{"compound": "tetragonal NiTa4Si", "space_group": "P4/mcc", "method": "r²SCAN", "density of states at the Fermi level [per eV per atom]": 0.69}
{"compound": "Mg5In3", "space_group": "Fmmm", "method": "r²SCAN", "density of states at the Fermi level [per eV per atom]": 0.35}
{"compound": "tetragonal Eu2Sr2P2O", "space_group": "I4/mmm", "method": "r2SCAN+rVV10", "density of states at the Fermi level [per eV per atom]": 0.084}
{"compound": "tetragonal Cr2CaP2", "space_group": "I4/mmm", "method": "r²SCAN", "density of states at the Fermi level [per eV per atom]": 0.43}
{"compound": "tetragonal Sr2Pt4Ge3Bi", "space_group": "P-4m2", "method": "r²SCAN", "density of states at the Fermi level [per eV per atom]": 0.45}
{"compound": "Ce4ON3", "space_group": "Cmmm", "method": "r²SCAN", "density of states at the Fermi level [per eV per atom]": 0.53}
{"compound": "orthorhombic Sn6Pd6Ca", "space_group": "Immm", "method": "r²SCAN", "density of states at the Fermi level [per eV per atom]": 0.43}
{"compound": "Y2HfIr4Ga3", "space_group": "P-4m2", "method": "r²SCAN", "density of states at the Fermi level [per eV per atom]": 0.43}
{"compound": "monoclinic Mo2KO2Cl6", "space_group": "C2/m", "method": "r2SCAN+U+rVV10", "density of states at the Fermi level [per eV per atom]": 0.20}
{"compound": "tetragonal BiGaIn4", "space_group": "P4/mmm", "method": "r²SCAN", "density of states at the Fermi level [per eV per atom]": 0.44}
{"compound": "monoclinic La4CSeS2", "space_group": "P2/m", "method": "r2SCAN+rVV10", "density of states at the Fermi level [per eV per atom]": 0.33}
{"compound": "GdZnIn", "space_group": "P63/mmc", "method": "r²SCAN", "density of states at the Fermi level [per eV per atom]": 0.43}
{"compound": "orthorhombic NiScAs", "space_group": "Pnma", "method": "r²SCAN", "density of states at the Fermi level [per eV per atom]": 0.049}
{"compound": "orthorhombic ZnRuMg", "space_group": "Imma", "method": "r²SCAN", "density of states at the Fermi level [per eV per atom]": 0.43}
{"compound": "orthorhombic Ga5Ba6", "space_group": "Immm", "method": "r²SCAN", "density of states at the Fermi level [per eV per atom]": 0.39}
{"compound": "TaFe2Ni9", "space_group": "P4/mmm", "method": "r²SCAN", "density of states at the Fermi level [per eV per atom]": 0.49}
{"compound": "monoclinic PtCo2", "space_group": "Cm", "method": "r²SCAN", "density of states at the Fermi level [per eV per atom]": 0.79}
{"compound": "Na4(O2)3", "space_group": "Cc", "method": "r²SCAN", "density of states at the Fermi level [per eV per atom]": 0.21}
{"compound": "Sc4AgAu5", "space_group": "P4/mmm", "method": "r²SCAN", "density of states at the Fermi level [per eV per atom]": 0.50}
{"compound": "hexagonal SnZnNb4C2", "space_group": "P-6m2", "method": "r²SCAN", "density of states at the Fermi level [per eV per atom]": 0.52}
{"compound": "orthorhombic Au2Ag4Sr", "space_group": "Cmmm", "method": "r²SCAN", "density of states at the Fermi level [per eV per atom]": 0.31}
{"compound": "inverse spinel FeNi2S4", "space_group": "Imma", "method": "r²SCAN", "density of states at the Fermi level [per eV per atom]": 0.37}
{"compound": "Ni9InGa2", "space_group": "P4/mmm", "method": "r²SCAN", "density of states at the Fermi level [per eV per atom]": 0.57}
{"compound": "rhombohedral InAu4Sc2Ca", "space_group": "R-3m", "method": "r²SCAN", "density of states at the Fermi level [per eV per atom]": 0.36}